Formula  Case  Functional  Remark  Quadrupole coupling C_Q of ¹⁷O [MHz]  Field-gradient asymmetry η
amorphous InGaZnO4  O atom (bonded to 2 In and 1 Ga; to 2 In and 2 Ga without the defect; 3.73 Å from the defect) at an O vacancy holding two H (charge +2; as one H on metal and a hydroxyl; the missing O was bonded to 2 In, 1 Ga and 1 Zn; nearest metals In at 2.0 Å, Zn at 2.1 Å, Ga at 2.3 Å, In at 2.8 Å and Zn at 3.2 Å)  DFT-r2SCAN  such values missed their lab check; a learned potential made the glass  3.06  0.40